Simulation summary

Crystal  Space group  Functional  Alloy formation enthalpy from the C2/m parent compounds Y2Sc3N5 and Ga2Sc3N5 [meV/atom]
YGaSc3N5  Cm  DFT-PBEsol  31.40